Calculations on D8m pentavanadium trisilicide with DFT (r2SCAN) yield a highest mode slope of 4.9 cm-1/GPa, a highest mode Gruneisen parameter of 1.83, a least Gruneisen parameter of modes from 50 cm-1 of 0.7 and a bulk modulus of 207 GPa.

Calculations on BaSn2O3 (space group C2/c) with DFT (r2SCAN) yield a highest mode slope of -0.7 cm-1/GPa, a highest mode Gruneisen parameter of -0.05, a least Gruneisen parameter of modes from 50 cm-1 of -0.05 and a bulk modulus of 42 GPa.

With r2SCAN+rVV10, we obtain for β-tellurium(IV) oxide (space group Pbca) a highest mode slope of 4.6 cm-1/GPa, a highest mode Gruneisen parameter of 0.18, a least Gruneisen parameter of modes from 50 cm-1 of -0.9 and a bulk modulus of 29 GPa. Experiment gives it a bulk modulus of 51.3 GPa (orthorhombic).

With DFT (r2SCAN), we obtain for orthorhombic Al<sub>5</sub>Fe<sub>6</sub>Mn (space group Cmmm) a highest mode slope of 1.8 cm-1/GPa, a highest mode Gruneisen parameter of 0.42 and a bulk modulus of 91 GPa.

Calculations on K3MnCrO8 (space group R3m) with DFT (r2SCAN) yield a highest mode slope of 4.1 cm-1/GPa, a highest mode Gruneisen parameter of 0.13, a least Gruneisen parameter of modes from 50 cm-1 of 0.09 and a bulk modulus of 31 GPa.

With DFT (r2SCAN), we obtain for BaHfF6 (space group Cmme) a highest mode slope of 5.0 cm-1/GPa, a highest mode Gruneisen parameter of 0.57 and a bulk modulus of 63 GPa.

With DFT (r2SCAN), we obtain for full-Heusler Fe<sub>2</sub>SnTi (remark: In frozen waves, with the same functional and other k-points, the mode nearest to the one at 245 cm⁻¹ lies at 259, so that frequency is doubtful) a highest mode slope of 3.5 cm-1/GPa, a highest mode Gruneisen parameter of 1.84, a least Gruneisen parameter of modes from 50 cm-1 of 1.84 and a bulk modulus of 131 GPa.

With r2SCAN+rVV10, we obtain for orthorhombic Cu<sub>2</sub>GeTe<sub>3</sub> (copper germanium telluride) (space group Imm2) a highest mode slope of 5.3 cm-1/GPa, a highest mode Gruneisen parameter of 1.40, a least Gruneisen parameter of modes from 50 cm-1 of -0.7 and a bulk modulus of 59 GPa.

Calculations on rhombohedral Al<sub>2</sub>CuYb (space group R-3m) with DFT (r2SCAN) yield a highest mode slope of 8.8 cm-1/GPa, a highest mode Gruneisen parameter of 1.75, a least Gruneisen parameter of modes from 50 cm-1 of 0.65 and a bulk modulus of 84 GPa.

With DFT (r2SCAN), we obtain for hexagonal GaO<sub>3</sub>Y (space group P6<sub>3</sub>cm) a highest mode slope of 4.2 cm-1/GPa, a highest mode Gruneisen parameter of 1.00, a least Gruneisen parameter of modes from 50 cm-1 of 0.3 and a bulk modulus of 171 GPa.

With DFT (r2SCAN), we obtain for cubic CNi<sub>2</sub>W<sub>4</sub> (space group Fd-3m) a highest mode slope of 3.6 cm-1/GPa, a highest mode Gruneisen parameter of 1.67, a least Gruneisen parameter of modes from 50 cm-1 of 1.17 and a bulk modulus of 328 GPa.

With DFT (r2SCAN), we obtain for tetragonal Os<sub>2</sub>Si<sub>2</sub>Y (space group I4/mmm) a highest mode slope of 5.9 cm-1/GPa, a highest mode Gruneisen parameter of 2.54, a least Gruneisen parameter of modes from 50 cm-1 of 0.9 and a bulk modulus of 176 GPa.

Calculations on B2 LaTl with DFT (r2SCAN) yield a highest mode slope of 3.6 cm-1/GPa, a highest mode Gruneisen parameter of 2.60, a least Gruneisen parameter of modes from 50 cm-1 of 2.6 and a bulk modulus of 52 GPa.

With DFT (r2SCAN), we obtain for hexagonal InSe<sub>2</sub>Ta (space group P-6m2) a highest mode slope of 4.2 cm-1/GPa, a highest mode Gruneisen parameter of 0.74, a least Gruneisen parameter of modes from 50 cm-1 of 0.45 and a bulk modulus of 49 GPa.

Calculations on β-iron disilicide with DFT (r2SCAN) yield a highest mode slope of 4.4 cm-1/GPa, a highest mode Gruneisen parameter of 1.64, a least Gruneisen parameter of modes from 50 cm-1 of 0.95 and a bulk modulus of 196 GPa. As measured, it has a bulk modulus of 243.5 GPa.

With DFT (r2SCAN), we obtain for L12 Rh<sub>3</sub>Sc a highest mode slope of 2.8 cm-1/GPa, a highest mode Gruneisen parameter of 2.36, a least Gruneisen parameter of modes from 50 cm-1 of 1.9 and a bulk modulus of 204 GPa.

With DFT (r2SCAN), we obtain for LuSn2 (space group Cmcm) a highest mode slope of 3.5 cm-1/GPa, a highest mode Gruneisen parameter of 1.40, a least Gruneisen parameter of modes from 50 cm-1 of 1.4 and a bulk modulus of 65 GPa.

Calculations on cubic Al<sub>2</sub>LiPd (space group Fm-3m) with DFT (r2SCAN) yield a highest mode slope of 5.0 cm-1/GPa, a highest mode Gruneisen parameter of 1.32, a least Gruneisen parameter of modes from 50 cm-1 of 1.32 and a bulk modulus of 115 GPa.

Calculations on α-manganous sulfate with r2SCAN+U yield a highest mode slope of 5.5 cm-1/GPa, a highest mode Gruneisen parameter of 0.28, a least Gruneisen parameter of modes from 50 cm-1 of -1.4 and a bulk modulus of 64 GPa.

With DFT (r2SCAN), we obtain for tetragonal CNZr<sub>2</sub> (space group P4/mmm) a highest mode slope of 3.3 cm-1/GPa, a highest mode Gruneisen parameter of 1.59, a least Gruneisen parameter of modes from 50 cm-1 of 1.44 and a bulk modulus of 248 GPa.

Calculations on orthorhombic In<sub>2</sub>P<sub>4</sub>Sr<sub>3</sub> (space group Pnnm) with r2SCAN+rVV10 yield a highest mode slope of 5.8 cm-1/GPa, a highest mode Gruneisen parameter of 0.82, a least Gruneisen parameter of modes from 50 cm-1 of 0.2 and a bulk modulus of 46 GPa.

Calculations on rhombohedral AsBi<sub>3</sub>Te<sub>6</sub> (space group R3m) with r2SCAN+rVV10 yield a highest mode slope of 3.2 cm-1/GPa, a highest mode Gruneisen parameter of 0.51, a least Gruneisen parameter of modes from 50 cm-1 of 0.1 and a bulk modulus of 28 GPa.

With DFT (r2SCAN), we obtain for monoclinic ClH<sub>3</sub>Li<sub>4</sub>O<sub>3</sub> (space group P2<sub>1</sub>/m) a highest mode slope of 4.3 cm-1/GPa, a highest mode Gruneisen parameter of 0.03, a least Gruneisen parameter of modes from 50 cm-1 of -0.16 and a bulk modulus of 22 GPa.

Calculations on beta-Cu<sub>3</sub>Ti with DFT (r2SCAN) yield a highest mode slope of 3.5 cm-1/GPa, a highest mode Gruneisen parameter of 2.00, a least Gruneisen parameter of modes from 50 cm-1 of 1.4 and a bulk modulus of 158 GPa.